compound  case  functional  remark  result
amorphous Ga2O3  Ga atom (neighbours O at 1.84, 1.89, 1.90 and 1.90 Å; nearest metal Ga at 3.18 Å; 4.49 Å from the defect) at an O vacancy (charge +1; the missing O was bonded to 4 Ga; nearest metals Ga at 1.8 Å, Ga at 2.2 Å, Ga at 2.2 Å, Ga at 2.3 Å and Ga at 3.4 Å)  LAK on r2SCAN geometries  a learned potential made the glass; this form is never the stable one in HSE06  s-like net spin within the atom's PAW radius 0.002 electrons; spin-up minus spin-down p occupancy of the atom's PAW sphere 0.002 electrons; d spin density integrated over the atom's PAW sphere 0.001 electrons
amorphous InZnO_x (In/Zn = 1/2)  Zn atom (neighbours O at 1.94, 1.94 and 1.99 Å; nearest metal Zn at 2.63 Å; 1.73 Å from the defect) at an O vacancy (charge +1; the missing O was bonded to 3 Zn; nearest metals Zn at 1.7 Å, Zn at 1.8 Å, Zn at 2.1 Å, Zn at 2.9 Å and Zn at 3.2 Å)  LAK on r2SCAN geometries  a learned potential made the glass; it may ionize in a larger cell; this form is never the stable one in HSE06  s-like net spin within the atom's PAW radius 0.054 electrons; spin-up minus spin-down p occupancy of the atom's PAW sphere 0.057 electrons; d spin density integrated over the atom's PAW sphere 0.004 electrons
amorphous In-Ga-Zn-O (In:Ga:Zn = 5:1:6)  Zn atom (neighbours O at 1.97, 2.00 and 2.07 Å; nearest metal Zn at 2.86 Å; 1.85 Å from the defect) at an O vacancy (charge +1; the missing O was bonded to 4 Zn; nearest metals Zn at 1.8 Å, Zn at 1.8 Å, Zn at 1.9 Å, Zn at 2.1 Å and Ga at 3.4 Å)  HSE06 on r2SCAN geometries  a learned potential made the glass; it may ionize in a larger cell; this form is never the stable one in HSE06  s-like net spin within the atom's PAW radius 0.023 electrons; spin-up minus spin-down p occupancy of the atom's PAW sphere 0.020 electrons; d spin density integrated over the atom's PAW sphere 0.012 electrons
amorphous In-Ga-Zn-O (In:Ga:Zn = 3:2:1)  O atom (neighbours Ga at 1.86 Å (which has 4 O), In at 2.13 Å (4 O), In at 2.44 Å (6 O), In at 2.44 Å (6 O); 2.93 Å from the defect) at an O vacancy (charge +1; the missing O was bonded to 3 In and 1 Ga; nearest metals In at 1.9 Å, In at 2.3 Å, In at 2.5 Å, Ga at 2.8 Å and In at 3.8 Å)  r2SCAN  a learned potential made the glass; it may ionize in a larger cell; this form is never the stable one in HSE06  s-like net spin within the atom's PAW radius 0.006 electrons; spin-up minus spin-down p occupancy of the atom's PAW sphere 0.057 electrons
InGaZnO4 in a low-density amorphous state at 4.75 g/cm³  Zn atom (neighbours O at 1.88, 1.91 and 1.96 Å; H at 1.57 Å; nearest metal Ga at 2.86 Å; 1.57 Å from the defect) at interstitial H (charge 0; as H on metal; nearest metals Zn at 1.6 Å, Ga at 3.5 Å, Ga at 4.1 Å, Ga at 4.2 Å and In at 4.4 Å)  LAK on r2SCAN geometries  a learned potential made the glass; this form is never the stable one in HSE06  s-like net spin within the atom's PAW radius -0.014 electrons; spin-up minus spin-down p occupancy of the atom's PAW sphere 0.020 electrons; d spin density integrated over the atom's PAW sphere 0.153 electrons
amorphous In-Ga-Zn-O (In:Ga:Zn = 1:2:1)  In atom (neighbours O at 2.07, 2.09, 2.12 and 2.23 Å; nearest metal Ga at 2.87 Å; 1.93 Å from the defect) at an O vacancy (charge +1; the missing O was bonded to 1 In, 2 Ga and 1 Zn; nearest metals Ga at 1.8 Å, In at 1.9 Å, Ga at 2.1 Å, Zn at 2.5 Å and Zn at 3.5 Å)  r2SCAN  a learned potential made the glass; this form is never the stable one in HSE06  s-like net spin within the atom's PAW radius 0.039 electrons; spin-up minus spin-down p occupancy of the atom's PAW sphere 0.066 electrons; d spin density integrated over the atom's PAW sphere 0.016 electrons
amorphous In-Zn oxide (In:Zn = 1:1)  O atom (neighbours Zn at 1.98 Å (which has 4 O), Zn at 2.02 Å (4 O), Zn at 2.13 Å (4 O), In at 2.15 Å (6 O); 2.47 Å from the defect) at interstitial H (charge 0; as H on metal; nearest metals Zn at 1.7 Å, In at 2.1 Å, Zn at 2.4 Å, Zn at 2.9 Å and In at 3.0 Å)  r2SCAN  a learned potential made the glass; the structure isn't a minimum in HSE06; this form is never the stable one in HSE06  s-like net spin within the atom's PAW radius 0.003 electrons; spin-up minus spin-down p occupancy of the atom's PAW sphere 0.103 electrons
amorphous In-Ga-Zn-O (In:Ga:Zn = 3:1:2)  In atom (neighbours O at 2.12, 2.17, 2.18, 2.22, 2.29 and 2.56 Å; nearest metal Zn at 3.09 Å; 3.07 Å from the defect) at interstitial H (charge 0; as H on metal; nearest metals In at 2.4 Å, Zn at 2.7 Å, Zn at 2.8 Å, Zn at 3.0 Å and In at 3.1 Å)  HSE06 on r2SCAN geometries  a learned potential made the glass; the structure isn't a minimum in HSE06; this form is never the stable one in HSE06  s-like net spin within the atom's PAW radius -0.001 electrons; spin-up minus spin-down p occupancy of the atom's PAW sphere -0.001 electrons; d spin density integrated over the atom's PAW sphere 0.000 electrons
amorphous In-Ga-Zn-O (In:Ga:Zn = 1:3:2)  H atom (neighbours Ga at 1.55 Å (which has 3 O); nearest O at 2.58 and 2.84 Å) at an O vacancy holding one H (charge 0; as H on metal; the missing O was bonded to 3 Ga; nearest metals Ga at 1.7 Å, Ga at 2.0 Å, Ga at 2.1 Å, Ga at 3.4 Å and Ga at 3.6 Å)  r2SCAN  a learned potential made the glass; this form is never the stable one in HSE06  s-like net spin within the atom's PAW radius 0.017 electrons
amorphous In-Ga-Zn-O (In:Ga:Zn = 1:4:1)  O atom (neighbours Ga at 1.88 Å (which has 4 O), Ga at 2.05 Å (5 O), In at 2.16 Å (4 O), Ga at 2.33 Å (6 O); 3.24 Å from the defect) at an O vacancy (charge +1; the missing O was bonded to 1 In, 1 Ga and 1 Zn; nearest metals In at 2.0 Å, Ga at 2.1 Å, Zn at 2.2 Å, Ga at 3.3 Å and Ga at 3.7 Å)  HSE06 on r2SCAN geometries  a learned potential made the glass; this form is never the stable one in HSE06  s-like net spin within the atom's PAW radius 0.009 electrons; spin-up minus spin-down p occupancy of the atom's PAW sphere 0.061 electrons
amorphous In-Ga-Zn-O (In:Ga:Zn = 2:3:1)  O atom (neighbours Ga at 1.89 Å (which has 4 O), In at 2.22 Å (4 O), In at 2.27 Å (5 O), In at 2.41 Å (5 O); 3.0 Å from the defect) at an O vacancy (charge +1; the missing O was bonded to 3 In; nearest metals In at 2.0 Å, In at 2.1 Å, In at 2.5 Å, Zn at 3.4 Å and Ga at 3.5 Å)  LAK on r2SCAN geometries  a learned potential made the glass; this form is never the stable one in HSE06  s-like net spin within the atom's PAW radius 0.010 electrons; spin-up minus spin-down p occupancy of the atom's PAW sphere 0.071 electrons
amorphous In-Ga-Zn-O (In:Ga:Zn = 1:3:6)  Zn atom (neighbours O at 1.94, 1.96, 1.99 and 2.03 Å; H at 1.81 Å; nearest metal Zn at 2.84 Å; 1.81 Å from the defect) at interstitial H (charge 0; as H on metal; nearest metals Zn at 1.8 Å, Zn at 2.4 Å, Ga at 2.7 Å, Ga at 2.8 Å and In at 3.3 Å)  r2SCAN  a learned potential made the glass; the structure isn't a minimum in HSE06; this form is never the stable one in HSE06  s-like net spin within the atom's PAW radius -0.011 electrons; spin-up minus spin-down p occupancy of the atom's PAW sphere 0.000 electrons; d spin density integrated over the atom's PAW sphere 0.071 electrons